First-principles data

At the r2SCAN level, an In atom (bonded to 5 O; 3.60 Å from the defect) at interstitial H (charge -1; as a hydroxyl; nearest metals In at 2.8 Å, In at 2.8 Å, In at 3.0 Å, In at 3.0 Å and In at 3.2 Å) in amorphous indium-gallium oxide (2:1 In:Ga) (remark: such values missed their lab check, which had only other elements; a learned potential made the glass; metals trap two of the electrons, and in HSE06 such forms are almost never as stable as charge +1; includes a lasting rearrangement of the glass) shows a ¹¹⁵In quadrupolar coupling constant C_Q of 144 MHz and an EFG asymmetry parameter η of 0.75. According to r2SCAN, an In atom (bonded to 6 O at 2.04 to 2.49 Å) in amorphous indium-zinc oxide (5:1 In:Zn) (defect-free, melt-quenched sample 7) (remark: such values missed their lab check, which had only other elements; a learned potential made the glass) has a ¹¹⁵In quadrupolar coupling constant C_Q of -292 MHz and an EFG asymmetry parameter η of 0.83. According to HSE06 on r2SCAN geometries, an In atom (bonded to 6 O at 2.12 to 2.47 Å) in amorphous indium-zinc oxide (2:1 In:Zn) (defect-free, melt-quenched sample 8) (remark: such values missed their lab check, which had only other elements; a learned potential made the glass) has a ¹¹⁵In quadrupolar coupling constant C_Q of 298 MHz.